| compound | symmetry | functional | B_0 [GPa] | lab value |
|---|---|---|---|---|
| BiRh3S6 | P-31c | r2SCAN+rVV10 | 75 | - |
| Cr3CN2 | P4/mmm | r2SCAN | 196 | - |
| hexagonal Sc₂Nb₂InC₃ | P6₃/mmc, no. 194 | PBEsol | 154 | - |
| rhombohedral Ta₉W | R-3m, no. 166 | r2SCAN | 212 | - |
| monoclinic ordered GaSe₀.₅S₀.₅ | P2/m, no. 10 | r2SCAN+rVV10 | 31 | - |
| orthorhombic KCuS | Cmcm, no. 63 | r2SCAN+rVV10 | 23 | - |
| Ba2Fe4OS5 | Pmm2 | r2SCAN | 48 | - |
| orthorhombic La₂GaSbO₇ | Imma, no. 74 | r2SCAN | 172 | - |
| rhombohedral AlV₂N₃ | R-3m, no. 166 | r2SCAN | 324 | - |
| hexagonal Nb₃MoB₈ | P6/mmm, no. 191 | r2SCAN | 298 | - |
| cubic LiNi₂Al | Fm-3m, no. 225 | r2SCAN+rVV10 | 133 | - |
| cubic Mg₆NiO₈ | Fm-3m, no. 225 | r2SCAN+U | 155 | - |
| trigonal NaLiCdTe₂ | P3m1, no. 156 | r2SCAN+rVV10 | 27 | - |
| trigonal Sc₃SiSe₂ | P-3m1, no. 164 | r2SCAN | 80 | - |
| monoclinic MgGaSiN₃ | Cc, no. 9 | r2SCAN | 191 | - |
| monoclinic Rb₄PbTiO₆ | C2/m, no. 12 | r2SCAN+U | 49 | - |
| trigonal BiScCl₆ | P-31c, no. 163 | r2SCAN | 9 | - |
| zinc-blende ZnS | F-43m | r2SCAN+rVV10 | 81 | bulk modulus 77.1 GPa (sphalerite, 298 K, adiabatic, from single-crystal constants) |
| Hf₂CS MAX phase | - | r2SCAN | 184 | - |
| triclinic CoNi₇Si₈ | P-1, no. 2 | r2SCAN | 185 | - |
| trigonal Mg₂TiN₂ | P-3m1, no. 164 | r2SCAN+rVV10 | 130 | - |
| monoclinic Be₂VBO₆ | C2, no. 5 | r2SCAN | 133 | - |
| tetragonal RbLaIn₄I₈ | I-4, no. 82 | r2SCAN+rVV10 | 17 | - |
| hexagonal LiScGe | P-62m, no. 189 | r2SCAN | 70 | - |